DFT results

formula & case & functional & remark & result \\
\hline
aqueous [In(C6H5O2)(H2O)5]²⁺ & octahedral, singlet, ligand bound by 1 phenolic O, protonated at phenolic O; ligand, in any protonation state: catecholate & ωB97M-V/SMD//B3LYP-D4 with 12 explicit outer waters & - & summed IAO partial charge of the outer waters 0.65 e \\
gas-phase dissociative electron attachment e⁻ + Hf(SiMe3)(OMe)3 → Hf(OMe)3 + SiMe3⁻ & - & PBE0-D3(BJ)//ωB97X-D3(BJ) & not checked against measurements & thermochemical onset at 0 K 2.00 eV \\
reaction TiCpNCl3* → TiCpNCl2* + Cl* on N/Ti-terminated TiN(100) & - & harmonic transition-state theory on r2SCAN+rVV10//rev-vdW-DF2 & the same calculation in rev-vdW-DF2 missed its lab check on barriers & log10 of the rate constant of the forward reaction in s⁻¹ at 200 °C 8.1; log10 of the rate constant of the forward reaction in s⁻¹ at 300 °C 9.0; log10 of the rate constant of the forward reaction in s⁻¹ at 400 °C 9.6; log10 of the reverse rate constant in s⁻¹ at 300 °C, per site at unit coverages 7.5 \\
GaN(0001) surface with 75% of the surface Ga sites terminated by NH$_2$ and 25% by NH$_3$ & band of the antisymmetric N-H stretch of weakly hydrogen-bonded NH2 bonded to Ga (the higher in wavenumber of 2 such; 3 modes per cell), lateral cell size 1.0 nm² & r2SCAN+rVV10 & the slab has an unscreened polarization field & mean bond distance of the stretching bonds 1.014 angstrom; longitudinal interatomic force constant (Cartesian IFC) of the bond 40.8 eV/Å²; H-bond contact distance between H and N 2.45 angstrom \\